Simulation summary

## cubic AuNi4Se8 (space group F-43m)
r²SCAN results
reflectivity (450 nm): 43 %
reflectivity (550 nm): 47 %
reflectivity (633 nm): 51 %
reflectivity (650 nm): 51 %

## hexagonal Pt2SrSi (space group P6_222)
r²SCAN results
reflectivity (450 nm): 44 %
reflectivity (550 nm): 40 %
reflectivity (633 nm): 38 %
reflectivity (650 nm): 39 %

## orthorhombic NiCo5 (space group Cmmm)
r²SCAN results
reflectivity (450 nm): 57 %
reflectivity (550 nm): 61 %
reflectivity (633 nm): 66 %
reflectivity (650 nm): 66 %

## orthorhombic Ag3PdSr4 (space group Pmm2)
r²SCAN results
reflectivity (450 nm): 53 %
reflectivity (550 nm): 57 %
reflectivity (633 nm): 61 %
reflectivity (650 nm): 61 %

## monoclinic InCoLa4 (space group C2/m)
r²SCAN results
reflectivity (450 nm): 56 %
reflectivity (550 nm): 58 %
reflectivity (633 nm): 59 %
reflectivity (650 nm): 59 %

## tetragonal Bi2VTi4 (space group I4/mcm)
r²SCAN results
reflectivity (450 nm): 51 %
reflectivity (550 nm): 54 %
reflectivity (633 nm): 54 %
reflectivity (650 nm): 55 %

## VCrFeAl (space group F-43m)
r²SCAN results
reflectivity (450 nm): 54 %
reflectivity (550 nm): 56 %
reflectivity (633 nm): 53 %
reflectivity (650 nm): 52 %

## tetragonal Bi4Zn2CaSr (space group I4mm)
r2SCAN+rVV10 results
reflectivity (450 nm): 58 %
reflectivity (550 nm): 45 %
reflectivity (633 nm): 39 %
reflectivity (650 nm): 38 %

## monoclinic Zn4Au2Cu5 (space group C2/m)
r²SCAN results
reflectivity (450 nm): 52 %
reflectivity (550 nm): 70 %
reflectivity (633 nm): 87 %
reflectivity (650 nm): 88 %

## ScMoC2 (space group R-3m)
r²SCAN results
reflectivity (450 nm): 42 %
reflectivity (550 nm): 48 %
reflectivity (633 nm): 48 %
reflectivity (650 nm): 47 %

## tetragonal FeTaHf (space group I4mm)
r²SCAN results
reflectivity (450 nm): 53 %
reflectivity (550 nm): 55 %
reflectivity (633 nm): 60 %
reflectivity (650 nm): 60 %

## Ta15W (space group Pm-3m)
r²SCAN results
reflectivity (450 nm): 42 %
reflectivity (550 nm): 37 %
reflectivity (633 nm): 49 %
reflectivity (650 nm): 54 %